Q: What does r²SCAN give for the (10-10) surface of HgZnO2 (R-3m) (4.6 Å film)?
A: The γ_surf is 1.10 J/m2.

Task: estimate the PET-OMAD-S (machine-learned potential) result for the Ti₄Nb₂CN₅ (100) surface (#12) (13.6 Å film).
Answer: γ_surf 2.60 J/m2

Q: What does PET-OMat-S (machine-learned potential) give for a (100)-oriented surface of Zr-In-Al compound ZrIn₂Al (#139) (6.2 Å film)?
A: The γ_surf is 1.16 J/m2.

Task: estimate the MACE-MPA-0 (machine-learned potential) result for the (11-20) surface of Rh2CoAl (P3m1) (6.7 Å film).
Answer: γ_surf 1.83 J/m2

Task: estimate the vdW-DF result for the (001) surface of SrPdSi (P213) (13.0 Å film) (remark: doubtful: it includes the strain energy of another functional's geometry).
Answer: γ_surf 1.06 J/m2

Task: estimate the PBEsol result for a (100)-oriented surface of W-Ru-Ni compound WRuNi₂ (#139) (7.3 Å film).
Answer: γ_surf 3.01 J/m2

Q: What does PBEsol give for a (110)-oriented surface of tungsten titanium oxide (WTiO₄) (#109) (11.9 Å film)?
A: The γ_surf is 1.08 J/m2.

Q: What does MACE-MPA-0 (machine-learned potential) give for a (010)-oriented surface of Ca-Ni compound Ca₂Ni (#62) (7.9 Å film)?
A: The γ_surf is 0.64 J/m2.

Task: estimate the r²SCAN+SOC result for the Ga₂AlB₂As₅ (11-20) surface (#160) (7.5 Å film) (remark: doubtful: it includes the strain energy of another functional's geometry).
Answer: γ_surf 0.57 J/m2

Q: What does mBEEF give for a (110)-oriented surface of Ti-Mo-Au compound Ti₂MoAu (#123) (11.3 Å film) (remark: doubtful: it includes the strain energy of another functional's geometry)?
A: The γ_surf is 1.95 J/m2.

Q: What does HISS give for a (100)-oriented surface of lanthanum platinum germanide (LaPtGe₃) (#10) (4.2 Å film) (remark: doubtful: it includes the strain energy of another functional's geometry)?
A: The γ_surf is 1.09 J/m2.

Q: What does PBEsol give for a (100)-oriented surface of lead oxide (PbO₂) (#62) (12.2 Å film)?
A: The γ_surf is 0.55 J/m2.

Task: estimate the r²SCAN result for the layered perovskite K₂NiF₄ (001) surface (13.0 Å film) (remark: not the ground state).
Answer: γ_surf 0.22 J/m2

Q: What does HSE06 give for a (100)-oriented surface of Zr-Au compound ZrAu₃ (#59) (9.6 Å film) (remark: doubtful: it includes the strain energy of another functional's geometry)?
A: The γ_surf is 1.39 J/m2.

Task: estimate the LDA result for a (001)-oriented surface of zirconium germanide (ZrGe₃) (#63) (9.6 Å film) (remark: doubtful: it includes the strain energy of another functional's geometry).
Answer: γ_surf 1.30 J/m2

Q: What does HSE06 give for a (100)-oriented surface of lanthanum tin selenide (La₄SnSe₃) (#139) (9.2 Å film) (remark: doubtful: it includes the strain energy of another functional's geometry)?
A: The γ_surf is 0.51 J/m2.

Task: estimate the r²SCAN+D3(BJ)-ATM result for a (010)-oriented surface of potassium strontium cadmium oxide (K₂SrCd₂O₄) (#12) (3.7 Å film).
Answer: γ_surf 0.68 J/m2

Task: estimate the PBEsol result for the (110) surface of RhSn4 (Ccce) (5.5 Å film).
Answer: γ_surf 0.60 J/m2

Task: estimate the PBEsol result for a (10-10)-oriented surface of Nb-Mn compound NbMn₂ (#194) (12.4 Å film).
Answer: γ_surf 3.28 J/m2

Task: estimate the HSE06 result for a (001)-oriented surface of Rh-Co-Ni-Al compound RhCo₃Ni₂Al₆ (#12) (6.1 Å film) (remark: doubtful: it includes the strain energy of another functional's geometry).
Answer: γ_surf 1.99 J/m2

Task: estimate the HSE06 result for the (110) surface of VNi2Al (Fm-3m) (10.1 Å film) (remark: doubtful: it includes the strain energy of another functional's geometry).
Answer: γ_surf 2.16 J/m2

Q: What does SevenNet-l3i5 (machine-learned potential) give for a (110)-oriented surface of Co-Pd compound Co₅Pd (#123) (5.4 Å film)?
A: The γ_surf is 2.35 J/m2.

Task: estimate the rMS-RPBEl result for a (010)-oriented surface of Sr-Ag-In-Ga compound SrAg₂InGa (#44) (6.7 Å film) (remark: doubtful: it includes the strain energy of another functional's geometry).
Answer: γ_surf 0.72 J/m2

Task: estimate the r²SCAN result for a (110)-oriented surface of V-Fe compound V₃Fe₂ (#123) (8.1 Å film) (remark: doubtful: it includes the strain energy of another functional's geometry).
Answer: γ_surf 2.63 J/m2